{"compound": "HfV2C2", "space_group": "R-3m, rhombohedral", "method": "OFR2", "ΔH_f [eV/atom]": -0.69}
{"compound": "HfMo2N", "space_group": "P4/nmm", "method": "PET-OMat-S (machine-learned potential)", "ΔH_f [eV/atom]": -0.88}
{"compound": "ordered Ti0.75Hf0.25", "space_group": "P6_3/mmc, hexagonal", "method": "r2SCAN meta-GGA", "ΔH_f [eV/atom]": 0.02}
{"compound": "ZrHfNiSi3", "space_group": "Amm2", "method": "DFT (PBEsol)", "ΔH_f [eV/atom]": -0.58}